Simulation summary

formula	space group	theory	result
monoclinic BaMnSiSe₄	P2₁/m, monoclinic	r2SCAN+rVV10	single-axis rms displacement u_rms (Ba, 298 K) 0.122 Å; single-axis rms displacement u_rms (Mn, 298 K) 0.133 Å; single-axis rms displacement u_rms (Si, 298 K) 0.103 Å; single-axis rms displacement u_rms (Se, 298 K) 0.128 Å
trigonal CaTaAsO₆	P3̄1c, trigonal	r²SCAN	single-axis rms displacement u_rms (Ca, 298 K) 0.088 Å; single-axis rms displacement u_rms (Ta, 298 K) 0.078 Å; single-axis rms displacement u_rms (As, 298 K) 0.067 Å; single-axis rms displacement u_rms (O, 298 K) 0.083 Å
orthorhombic Na₂PtO₂	Immm, orthorhombic	r²SCAN	single-axis rms displacement u_rms (Na, 298 K) 0.109 Å; single-axis rms displacement u_rms (Pt, 298 K) 0.076 Å; single-axis rms displacement u_rms (O, 298 K) 0.091 Å
Co2B	I4/mcm	r²SCAN	single-axis rms displacement u_rms (Co, 298 K) 0.058 Å; single-axis rms displacement u_rms (B, 298 K) 0.077 Å
orthorhombic YPdAs	Pnma, orthorhombic	r²SCAN	single-axis rms displacement u_rms (Y, 298 K) 0.074 Å; single-axis rms displacement u_rms (Pd, 298 K) 0.103 Å; single-axis rms displacement u_rms (As, 298 K) 0.076 Å
monoclinic Cr₃Te₄	-	r2SCAN+rVV10	single-axis rms displacement u_rms (Cr, 298 K) 0.094 Å; single-axis rms displacement u_rms (Te, 298 K) 0.092 Å
rhombohedral KGdS₂	R3̄m, rhombohedral	r2SCAN+rVV10	single-axis rms displacement u_rms (K, 298 K) 0.118 Å; single-axis rms displacement u_rms (Gd, 298 K) 0.083 Å; single-axis rms displacement u_rms (S, 298 K) 0.089 Å
monoclinic CaAl₂O₄	P2₁/m, monoclinic	r²SCAN	single-axis rms displacement u_rms (Ca, 298 K) 0.070 Å; single-axis rms displacement u_rms (Al, 298 K) 0.056 Å; single-axis rms displacement u_rms (O, 298 K) 0.063 Å